Computed values

formula; space group; system; method; remark; result
the reaction HCOOH* → COOH* + H* on Mo(110) precovered with 2.3 (Cp) per nm²; -; 1.75 nm² cell; harmonic transition-state theory on r²SCAN+rVV10//rev-vdW-DF2; "the same calculation in rev-vdW-DF2 missed its lab check on clean surfaces' barriers; any barrier to entering the layer is left out"; common logarithm of the reaction probability per surface collision from the gas phase at 300 °C, layer blocking not included 0.0
beta-N4Si3; P6_3/m, No. 176; interstitial carbon (C_i), charge +3, spin 1/2, about Cs symmetry, nucleus: Si with 4 N at 1.70 to 1.86 Å, 2.83 Å from the atom with the most spin, mean of 2 alike; HSE06; -; "Voronoi atomic spin population ρ 0.013 electrons; spin-up minus spin-down s occupation in the atom's PAW sphere 0.003 electrons; integrated p spin density inside the atomic PAW sphere 0.005 electrons; atomic d spin population ρ_d (PAW sphere) 0.002 electrons"
α-Al2O3; R-3c, No. 167; tin at the aluminum position (Sn_Al), direction-averaged, q = -1, n_def = 1e20 cm⁻³, carrier-phonon scattering not included; HSE06 (partly with r²SCAN force constants) + T-matrix and Boltzmann transport; "the same calculation in r2SCAN missed its lab check on dopants that give free carriers; the defect's scattering is probably a little low; may not be converged in the phonon mesh"; "κ_L at 200 K 39.4 W/(m·K); κ_L at 400 K 19.3 W/(m·K); κ_L at 600 K 13.5 W/(m·K)"
gaseous SiH3Br; -; 10 Pa diluted in 100 Pa N2; unimolecular rate theory on ωB97M-V//PBE0-D3(BJ); this method missed its lab check on main-group rates; "log10 of the total first-order rate constant for one-step unimolecular decomposition, in s⁻¹, at 100 °C -22.9; log10 of the total first-order rate constant for one-step unimolecular decomposition, in s⁻¹, at 200 °C -15.5; log10 of the total first-order rate constant for one-step unimolecular decomposition, in s⁻¹, at 300 °C -10.7; log10 of the total first-order rate constant for one-step unimolecular decomposition, in s⁻¹, at 400 °C -7.3; T(k_tot = 0.01 s⁻¹) for one-step unimolecular decomposition 670 °C"
amorphous InGaZnO4 of low density (5.24 g/cm³); -; O atom (bonded to 2 Ga and 1 Zn at 1.83 to 1.95 Å), defect-free, quenched sample 3; HSE06 on r²SCAN geometries; "such values missed their lab check; a learned potential made the glass"; ¹⁷O quadrupole coupling C_Q (eQV_zz/h) 4.08 MHz
MgZnO2; Pmc21; As on Zn's site, an ordered alloy; HSE06; this charge state isn't settled; "nearest-neighbour As–O distance, charge state +3 1.70 Å; arsenic displacement from the lattice site in the +3 charge state 0.03 Å; nearest-neighbour As–O distance, charge state +1 1.81 Å; arsenic displacement from the lattice site in the +1 charge state 0.04 Å"
an isolated pair of neutral Te and La atoms; -; lowest electronic state found, relative to the separate atoms; scalar-relativistic r²SCAN; not checked against measurements; "E_int at R = 0.35 Å 10420.2 eV; E_int at R = 0.4 Å 7233.5 eV; E_int at R = 0.45 Å 5170.4 eV; E_int at R = 0.5 Å 3771.2 eV; E_int at R = 0.6 Å 2062.2 eV; E_int at R = 0.7 Å 1241.5 eV"
isolated neutral Ti–Ag diatomic system; -; pair potential normalized to the Coulomb repulsion of the bare nuclei, lowest electronic state obtained; scalar-relativistic r²SCAN; "not checked against measurements; r2SCAN's free Ti atom has a configuration that isn't the lowest in CCSD(T)"; "interatomic screening function at 1.5 Å separation 0.00137; interatomic screening function at 1.6 Å separation 0.000926; interatomic screening function at 1.8 Å separation 0.000351; interatomic screening function at 2 Å separation 3.4e-05; interatomic screening function at 2.2 Å separation -0.000143; interatomic screening function at 2.4 Å separation -0.000239"
initially bare (-111)-oriented monoclinic ZrO2 with 10.5 × 10¹⁴ S atoms/cm² incorporated in place of O; -; A = 1.33 nm² per surface cell; r²SCAN+rVV10; a rebuilt layer, which a real surface needn't reach; N_broken (back bonds, per cell) 4
an isolated pair of neutral He and Nb atoms; -; lowest electronic state found; scalar-relativistic r²SCAN; -; "HOMO energy at 1.3 Å -3.27 eV; HOMO energy at 1.4 Å -3.31 eV; HOMO energy at 1.5 Å -3.34 eV; HOMO energy at 1.6 Å -3.37 eV; HOMO energy at 1.8 Å -3.42 eV; HOMO energy at 2 Å -3.48 eV"
F-covered Ge(100) at 6.3 F atoms/nm², starting from the clean p(2×2) buckled-dimer surface; -; removal of one surface atom as GeF(g), A = 1.28 nm² per surface cell; HSE06//r²SCAN+rVV10; "not checked against measurements; an upper bound"; minimum removal energy over the sites sampled, any ligands coming from the surface 4.21 eV
bare TiN(100); -; reaction HfCp2Me2 → Hf(C5H5)2Me* + Me* (HfCp2Me2 = bis(cyclopentadienyl)dimethylhafnium), 1.16 nm² cell; rev-vdW-DF2//r²SCAN+rVV10; r2SCAN+rVV10 missed its lab check on barriers; "E_a from the adsorbed state 1.09 eV; ΔE‡ relative to the separated reactants 0.29 eV"
wurtzite BeO; -; phosphorus at the beryllium position (P_Be), charge state +3, free-carrier scattering neglected, defect concentration 1 × 10²⁰ cm⁻³; PBEsol (partly with r²SCAN force constants) + T-matrix and Boltzmann transport; "the same calculation in r2SCAN missed its lab check on dopants that give free carriers; the defect's scattering is probably a little low; from a small supercell, whose images affect the defect strongly; the force constants are rough"; "average phonon-defect scattering rate at 3 THz 1.2 ns⁻¹; average phonon-defect scattering rate at 4 THz 4.8 ns⁻¹; average phonon-defect scattering rate at 6 THz 52 ns⁻¹; average phonon-defect scattering rate at 8 THz 220 ns⁻¹; average phonon-defect scattering rate at 12 THz 190 ns⁻¹; average phonon-defect scattering rate at 16 THz 180 ns⁻¹"
hydroxylated (101) face of α-cristobalite SiO2 with 4.9 OH nm⁻² present as single silanols; -; "band of the Ru-C stretch of CH bonded to two C and Ru (mixed with the skeletal bend at Ru bonded to five C and two O; skeletal bend at CH bonded to two C and Ru; one mode per cell) at the reacting site after the step O-H* + Ru(EtCp)(dmpd) → O-Ru(EtCp)* + Hdmpd (dmpd = 2,4-dimethylpentadienyl), A_cell = 1.6 nm²"; PBEsol; the product may have lower forms; mean length of the bonds involved in the stretch 2.104 Å
aqueous cleavage of the Si-O bond of Si(CH3)3-OSiH3 (a cluster model of a low-k organosilicate) by H2O2 (keeping its O-O bond); -; associative pathway, 3 additional explicit waters, etchant concentration 1 mol/L; ωB97M-V/C-PCM//B3LYP-D4; this method missed its lab check; "G(reactant complex) − G(separated reactants) at 25 °C 32.7 kJ/mol; Gibbs free energy of the intermediate (adduct) relative to the separated reactants at 25 °C 149.2 kJ/mol; Gibbs free energy of the product complex relative to the separated reactants at 25 °C 41.9 kJ/mol"
O vacancy close to the o-Hf0.5Zr0.5O2(100)/a-SiO2 heterointerface; -; 1.8 Å into the amorphous SiO2 from interface 1, total charge 0, reaction: Si-Si + H2O → Si-OH + H-Si; RPBE + transition-state theory with a kT/h prefactor; "one path at one site in one model; the bonds that change differ from those named; not checked against measurements"; "log10 of the forward rate constant (s⁻¹) from the ZPE-corrected barrier at 125 °C -13.4; log10 of the forward rate constant (s⁻¹) from the ZPE-corrected barrier at 400 °C -2.4; log10(k_rev/s⁻¹) with zero-point energy correction at 125 °C -4.5; log10(k_rev/s⁻¹) with zero-point energy correction at 400 °C 2.9"
H-covered Si(001)-2×1, strained by +1.5% in its plane; -; "reaction H* + H* → H2(g) (recombinative desorption; both atoms leave one Si atom) with both atoms from the first of two neighbouring top atoms that aren't dimerised (SiH-H and SiH-H), lateral cell area of 2.44 nm²"; rev-vdW-DF2//r²SCAN+rVV10; r2SCAN+rVV10 missed its lab check on barriers; "activation energy 1.81 eV; reverse barrier from the adsorbed products 0.09 eV"
Pt5TlP; P4/mmm; r2SCAN structure; r²SCAN + SOC; -; "product of bulk resistivity and electron mean free path for current along a, with constant mean free path 34.0 ×10⁻¹⁶ Ω m²; ρλ along the c axis at constant λ 21.6 ×10⁻¹⁶ Ω m²; product of bulk resistivity and electron mean free path ρ_0λ (constant λ, conductivity averaged over directions) 28.5 ×10⁻¹⁶ Ω m²"
reaction Mo(N(CH3)2)2(NH2)* + H* → Mo(N(CH3)2)(NH2)* + HN(CH3)2* on Mo/N-terminated β-Mo2N(001); -; -; optB88-vdW//rev-vdW-DF2; "the same calculation in rev-vdW-DF2 missed its lab check; the saddle is only one stage's, and another may be higher; DFT didn't follow the whole path"; reaction barrier referenced to the separately adsorbed reactants 1.57 eV
aqueous conversion of [Hg(NH3)(H2O)5]²⁺ (distorted octahedral, singlet) to [Hg(NH3)(H2O)3]²⁺ (seesaw, singlet); -; H₂O(l) used to balance the equation; PBE0-D3(BJ)/SMD//B3LYP-D4 with no outer waters; not checked against measurements; standard Gibbs free energy change at 25 °C -7.6 kJ/mol
H2S on GaN(10-10) with every top Ga capped by one OH and every top N capped by one H; -; adsorbed without dissociation, 1.01/nm²; HSE06-D3//r²SCAN+rVV10; not checked against measurements; energy of adsorption, negative when adsorption is favorable -0.46 eV
AlHf2; I4/mcm, No. 140; relaxed using the r2SCAN functional; r²SCAN + Boltzmann transport with a constant mean free path; not checked against measurements; "transverse orbital magnetoresistance ratio averaged over three axes for field times mean free path of 100 T nm 2.1 %; transverse orbital magnetoresistance ratio averaged over three axes for field times mean free path of 1000 T nm 43 %; longitudinal orbital MR (three-axis average, field × mean free path = 100 T nm) 1.1 %; longitudinal orbital MR (three-axis average, field × mean free path = 1000 T nm) 18 %"
amorphous In-Ga-Zn oxide (In:Ga:Zn = 2:1:2); -; "O atom (bonded to 4 Zn; to 3 Zn without the defect; 3.45 Å from the defect) at an O vacancy (charge 0; the missing O was bonded to 2 In and 2 Zn; nearest metals In at 2.0 Å, In at 2.2 Å, Zn at 2.6 Å, Zn at 3.1 Å and In at 3.7 Å)"; r2SCAN; "not checked against measurements; a learned potential made the glass; it may ionize in a larger cell; with the core hole its sign may differ"; "initial-state O 1s core-level binding energy shift relative to the O average in the defect-free film -0.15 eV; defect-induced initial-state shift in the O 1s binding energy of the same atom -0.25 eV"
aqueous [Fe(NH2OH)(H2O)5]³⁺; -; "octahedral, sextet, ligand bound by 1 O on N, protonated at amine N; ligand, in any protonation state: hydroxylamine"; ωB97M-V/SMD//B3LYP-D4 with no outer waters; -; "Wiberg bond order from Fe to the ligand's O on N 0.54; smallest WBI between Fe and a coordinated water molecule 0.21; highest Wiberg bond index (WBI) between Fe and a coordinated water molecule 0.25"
cyclo[CCHCHCHCHCH]* + O* → cyclo[CCCHCHCHCH]* + OH* on Ru(0001); -; -; harmonic transition-state theory on optB88-vdW//rev-vdW-DF2; the same calculation in rev-vdW-DF2 missed its lab check on barriers; "base-10 logarithm of the per-site forward rate constant in s⁻¹ at 200 °C and unit coverages -5.3; base-10 logarithm of the per-site forward rate constant in s⁻¹ at 300 °C and unit coverages -2.0; base-10 logarithm of the per-site forward rate constant in s⁻¹ at 400 °C and unit coverages 0.2; log10 of the site-normalized backward rate constant in s⁻¹ at unit coverages, 300 °C 5.4"
pristine NiSi(010) in the Pnma setting with b as the smallest lattice parameter; -; "surface Ni atom (bonded to H and 4 Si, and to Si of the adsorbate; 0.3 Å above the adsorbate-free surface's top heavy atom) beside intact adsorbed SiH(NMe2)3, adsorbed at a surface density of 0.89 × 10¹⁴ per cm²"; PBEsol ΔSCF on r²SCAN+rVV10 geometries; "its lab check passed, but had no case like this; the thin slab distorts; the surface is metastable, as it has a lower form; its calibration, in a metal, may not carry over; at best metastable, as a reacted form is lower"; Ni 2p3/2 core-level binding energy relative to E_F (calibrated against one experimental peak) 853.71 eV
monoclinic (P21/c) HfO2 with uncompensated vacancies on 3.12% of the O sites; -; clamped to the polar phase's (001) plane at +2% biaxial strain, in its own lowest orientation, Hf32O62 cell; r²SCAN+rVV10; -; "mean Bader net atomic charge on hafnium 2.64 e; mean Bader net atomic charge on oxygen -1.36 e"
gaseous Nb(O)H3; -; name: trihydridooxoniobium; ωB97X-D3(BJ); -; "distance between the niobium and oxygen atoms 1.666 Å; distance between the central Nb atom and a coordinating H atom 1.772 Å; hydrogen–niobium–hydrogen angle 114 °; H-Nb-O bond angle 104 °"
clean TiSi2(001) with the C54 structure; -; tricarbonyl(trimethylenemethane)ruthenium adsorbed, lateral cell area 1.57 nm², under 10 Pa of gas; transition-state theory on rev-vdW-DF2//r²SCAN+rVV10; "not checked against measurements; the slab has a lower form"; log10 of the fractional coverage of physisorbed or chemisorbed intact molecules in equilibrium with the gas at 250 °C, not counting reactions 0.0
Si vacancy with added H near the interface of HfO2/SiO2 on Si0.75Ge0.25(001) strained to Si; -; Si0.75Ge0.25 side, 3.1 Å from interface 1, i.e. the upper (001) face of Si0.75Ge0.25 meeting SiO2; HSE06; "one site in one model; shallow levels aren't counted; a charge that is stable in HSE06 wasn't tried in r2SCAN"; thermodynamically stable charge state for all Fermi levels in the Si0.75Ge0.25 gap -4 e
bare W(110); -; "reaction SiH(NMe2)3 → Si(NMe2)3* + H* (SiH(NMe2)3 = tris(dimethylamino)silane) at a full inhibitor layer of aniline (bound by aniline → C6H6N* + ½ H2; 2.0 per nm²), less one molecule per cell,, 1.48 nm² cell"; optB88-vdW//r²SCAN+rVV10; not checked against measurements; E(adsorbed products) − E(separated reactants) -2.43 eV
Cu2O(100) with 5.6 bridging OH per nm² (a model of copper's native oxide); -; reaction O-H* + TiCl4 → O-TiCl3* + HCl, 1.43 nm² cell, gas at 10 Pa; transition-state theory on optB88-vdW//r²SCAN+rVV10; "r2SCAN+rVV10 missed its lab check on sticking probabilities; with estimated vibrations"; log10 of the reactive sticking probability at 250 °C 0.0